Computed values

formula; system; theory; remark; harmonic frequency of the highest-energy normal mode [cm^-1]
[La(C2H5O7P2)(H2O)5] species in an aqueous medium; "distorted dodecahedral, singlet, ligand bound by 3 phosphoryl O, protonated at alcohol O and phosphoryl O; ligand, in any protonation state: 1-hydroxyethane-1,1-diphosphonate"; B3LYP-D4/C-PCM with no outer waters; -; 3840
aqueous species Cu(C6H15NO3)(H2O)²⁺; "trigonal bipyramidal, doublet, ligand bound by 3 alcohol OH and 1 amine N, protonated at coordinated alcohol O ×3; ligand, in any protonation state: triethanolamine"; B3LYP-D4/C-PCM with no outer waters; a structure keeps a stray imaginary mode; 3800
aqueous [Co(C7H5O2)(H2O)5]⁺; "octahedral, quartet, ligand bound by 1 carboxyl O; ligand, in any protonation state: benzoate"; B3LYP-D4/C-PCM with no outer waters; -; 3828
[Mo(C2H5O7P2)(OH)(H2O)3]- in aqueous media; "octahedral, quartet, ligand bound by 2 phosphoryl O, protonated at alcohol O and phosphoryl O; ligand, in any protonation state: 1-hydroxyethane-1,1-diphosphonate"; B3LYP-D4/C-PCM with no outer waters; -; 3802